DFT results

transition-state theory on rev-vdW-DF2//r²SCAN+rVV10 gives the reaction HfCl4 → HfCl3* + Cl* at a full inhibitor layer of aniline (bound by aniline → aniline*; 3.3 per nm²), less one molecule per cell, on amorphous HfO₂ surface with 6.7 F atoms per nm² (A = 1.19 nm², P = 10 Pa) (remark: not checked against measurements; a lower path may exist; from a constrained structure, not a true saddle; one patch of a glass that a learned potential made; the rate leaves out the wait in a deeper state, so may be far too fast; the slab has a lower form; the top may be a constrained point on the way into the layer; the top of the way in, as none of the reaction's own was located; with estimated vibrations) a log10 of the rate constant from the adsorbed state in s⁻¹ at 250 °C of 7.8. transition-state theory on optB88-vdW//r²SCAN+rVV10 predicts that the reaction Si2Cl6 → Si(SiCl3)Cl2* + Cl* at a full inhibitor layer of (dimethylamino)trimethylsilane (bound by SiMe3(NMe2) → SiC5H14N* + ½ H2; 2.0 per nm²) on pristine W(110) (A = 1.48 nm², P = 10 Pa) (remark: not checked against measurements; from a constrained structure, not a true saddle; other bonds change too; the inhibitors move aside, over an unknown barrier; the top may be a constrained point on the way into the layer; with estimated vibrations) has a lg(r_net / s⁻¹) per site, competing pathways excluded, T = 250 °C of -4.3, a lg(r_net / s⁻¹) per site, competing pathways excluded, T = 400 °C of -3.4 and a lg(r_net / s⁻¹) per site, competing pathways excluded, T = 550 °C of -2.8.